DFT results

formula	case	functional	remark	result
free-standing Hf₀.₅Zr₀.₅O₂ slab (parent phase: polar orthorhombic Pca21, orientation: (100), cation layers: 2)	bulk P ∥ c, alternating Hf/Zr planes, unpassivated, faces labeled by P as cut	r2SCAN+rVV10	not checked against measurements; the film left that phase as it relaxed, and what it became depends on the search	average bond length d_avg of O coordinated to 2 metal atoms at the surface with negative polarization charge 2.01 Å; ⟨q_Bader⟩ of O bound to 2 cations at the P− face -1.27 e; average bond length d_avg of O coordinated to 3 metal atoms at the surface with negative polarization charge 2.12 Å; ⟨q_Bader⟩ of O bound to 3 cations at the P− face -1.32 e
free-standing ZrO₂ slab (parent phase: polar orthorhombic Pca21, orientation: (001), cation layers: 6)	polar axis c, with 1 × (O added as a peroxide) on each face per 27 Å² cell, faces named by its polarization as cut	r2SCAN+rVV10	not checked against measurements; the film left that phase as it relaxed, and what it became depends on the search	⟨dM–O⟩ for μ_2-O at the positive polar surface 2.03 Å; mean Bader partial charge on oxygen atoms bridging 2 cations at the face toward which the polarization points -1.25 e; ⟨dM–O⟩ for μ_3-O at the positive polar surface 2.07 Å; mean Bader partial charge on oxygen atoms bridging 3 cations at the face toward which the polarization points -1.28 e; ⟨dM–O⟩ for μ_4-O at the positive polar surface 2.25 Å; mean Bader partial charge on oxygen atoms bridging 4 cations at the face toward which the polarization points -1.36 e